Computed values

When missing O atom near the interface of amorphous SiO2 with amorphous InGaZnO4 (a-InGaZnO4 side of interface 1, d = 0.8 Å) is calculated with DFT-HSE06 (remark: one site in one model; shallow levels aren't counted; a lower structure may be missing), the only stable charge state within the gap of amorphous InGaZnO4 is 2 e.

When tin substituting for gallium together with added fluorine near the amorphous Al2O3/amorphous InGaZnO4 interface (a-InGaZnO4 side of interface 1, d = 6.9 Å) is calculated with DFT-HSE06 (remark: one site in one model; shallow levels aren't counted; includes a wider rearrangement of the stack), the only stable charge state within the gap of amorphous InGaZnO4 is 0.00 e.

We ran HISS on H interstitial near the amorphous HfO2/amorphous InGaZnO4 interface (5.4 Å deep in the amorphous InGaZnO4 measured from interface #2, number of O bonds 1 for charge +1 e and 1 for charge -1 e) (remark: one site in one model; shallow levels aren't counted; its depth differs with its charge) and found that its only stable charge state within the gap of amorphous InGaZnO4 is 1 e.